Simulation summary

With rev-vdW-DF2, we obtain for the band of the rock of GeH2 bonded to Ge and Si (mixed with the rock of GeH3 bonded to Ge; one mode per cell) at the reacting site after the step Ge2H6(g) → Ge2H5* + H* (at two bonded surface atoms (bare Si and bare Si)) on H/Si(110) (H-capped everywhere but the reacting site) (lateral cell size 1.3 nm²) (remark: the product may have lower forms; less sure, as it couples to atoms that were held) a harmonic wavenumber of 313 cm-1.
With r²SCAN, we obtain for an O atom (bonded to 2 In, 1 Ga and 1 Zn; 3.47 Å from the defect) at an O vacancy holding one H (charge -1; as H on metal; the missing O was bonded to 2 In, 1 Ga and 1 Zn; nearest metals Ga at 1.9 Å, Zn at 2.1 Å, In at 2.2 Å, In at 2.4 Å and In at 3.6 Å) in non-crystalline In–Ga–Zn oxide with [In]:[Ga]:[Zn] = 3:2:1 (remark: not checked against measurements; a learned potential made the glass; it may ionize in a larger cell; metals trap two of the electrons, and in HSE06 such forms are almost never as stable as charge +1; without the cell's charged background, about 0.2 eV higher per unit of positive charge; with the core hole its sign may differ) an initial-state O 1s binding-energy shift (relative to its element's mean in the defect-free film) of -0.20 eV and an initial-state O 1s binding-energy shift (relative to the same atom without the defect) of -0.12 eV.
With r2SCAN on r2SCAN+rVV10 geometries, we obtain for an N atom (in C2H6HfN; bonded to 2 C and Hf) of the adsorbed product of the step O-H* + (O)2Hf(NMe2)2* → (O)3Hf(NMe2)* + HNMe2 (earlier: Hf(NMe2)4 binds at O-H and loses NMe2 as HNMe2, then the grafted group loses NMe2 as HNMe2 to another O-H) on monoclinic HfO2(001) hydroxylated to 7.6 bridged OH groups/nm² (surface concentration Γ = 0.95 nm⁻²) (remark: the product may have lower forms) a Bader charge of N (ground state) of -1.33 e, a Bader charge of N (with the core hole, counting its charge) of -1.21 e and an adsorbate's gain of Bader electrons with the core hole (which overstates the charge transfer) of 0.24.
Calculations on the loss of one H atom from adsorbed C2H5 to the Rh(100) surface, leaving C2H4* and H* with rev-vdW-DF2 yield a C-H distance in the transition state (breaking bond) of 1.34 Å, a magnitude of the transition state's imaginary frequency (rigid slab) of 310 cm-1, a net Bader charge on the adsorbate in the transition state of -0.03 e and a zero-point correction to the forward barrier of -0.08 eV.
With r2SCAN-D4/SMD//B3LYP-D4, we obtain for the aqueous cleavage of the Ge-O bond of Ge(GeH3)3-OGeH3 (a cluster model of germanium's native oxide) by F⁻ (1 M etchant, 3 more waters treated explicitly, associative channel) (remark: this method missed its lab check; rough, as its top isn't a saddle) a Gibbs energy barrier at 25 °C (largest rise from the reactants or any minimum reached first) of 77.3 kJ/mol and a log10 of the Eyring rate per bond in s⁻¹ (25 °C, 1 mol/L of etchant) of -0.8.
Calculations on a Cr-on-Al substitution (Cr(Al)) in wurtzite aluminum nitride (space group P63mc) (μ_tot(q = +1) = 2 μB, μ_tot(q = 0) = 3 μB) with HISS (remark: this method missed its lab check) yield a transition level above valence band (+1/0) of 2.59 eV and a transition level below conduction band (+1/0) of 4.03 eV.
With TASK, we obtain for Si-site In near the a-SiO2/a-InGaZnO4 interface (layer: amorphous SiO2, distance from interface 1: 1.4 Å, bonded atoms: 4 O) (remark: one site in one model; shallow levels aren't counted) a stable charge across the gap of amorphous InGaZnO4 of -1 e.
Calculations on AlN with dual cation substitution by Mg (16.7%) and Zr (16.7%) in the layered-hexagonal (h-BN-type) phase, layers held planar (lattice-matched in plane to wurtzite (0001), biaxially strained by -3%, one SQS supercell (Al32Mg8Zr8N48)) with r2SCAN+rVV10 yield an effective coordination number of N of 3.2 and a mean bond length of N of 1.830 Å.
With r2SCAN+rVV10, we obtain for the reaction Si-Si + HBr → Si-Br + H-Si of one molecule with one Si-Si bond in a-Si:H (10% H, H12Si108 cell) (at one 2.29 Å bond picked as typical, with the attacked Si bonded to 1 H and 3 Si, and the leaving Si to 4 Si at angles of 103°, 113° and 123° to the bond, with the molecule beside it, before it reacts) (remark: a learned potential made the glass) a distance from the attacked Si to the leaving Si of 2.31 Å, a distance from the attacked Si to the molecule's Br of 2.97 Å, a distance from the molecule's Br to the transferred H of 1.49 Å and a distance from the leaving Si to the transferred H of 2.33 Å.
Calculations on an O atom (bonded to 4 In; 3.32 Å from the defect) at interstitial H (charge +1; as a hydroxyl; nearest metals Zn at 2.5 Å, In at 2.8 Å, In at 2.9 Å, In at 3.0 Å and In at 3.0 Å) in non-crystalline In–Ga–Zn oxide with [In]:[Ga]:[Zn] = 10:1:1 with r²SCAN (remark: not checked against measurements; a learned potential made the glass; the structure isn't a minimum in HSE06; includes a lasting rearrangement of the glass; without the cell's charged background, about 0.2 eV higher per unit of positive charge; with the core hole its sign may differ) yield an initial-state O 1s binding-energy shift (relative to its element's mean in the defect-free film) of -0.04 eV and an initial-state O 1s binding-energy shift (relative to the same atom without the defect) of 0.20 eV.
With LAK on r2SCAN geometries, we obtain for an O atom (bonded to 1 Ga and 3 Zn at 1.86 to 2.20 Å) in a-GaZnO (Ga:Zn = 1:5) (defect-free quenched configuration #5) (remark: such values missed their lab check; a learned potential made the glass) a quadrupole coupling C_Q of ¹⁷O of -2.45 MHz.
Calculations on the C–N complex (C(Ge)–N(Ge)) in diamond-cubic germanium (at the measured lattice, charge 0, spin 1/2, about C3v symmetry, nucleus: Ge with 4 Ge at 2.44 to 2.47 Å, 3.54 Å from the atom with the most spin, mean of 3 alike) with HSE (remark: the isotropic part lacks core polarization) yield a principal ⁷³Ge hyperfine value (smallest in size) of -11.1 MHz, a principal ⁷³Ge hyperfine value (middle in size) of -11.4 MHz and a principal ⁷³Ge hyperfine value (largest in size) of -19.5 MHz.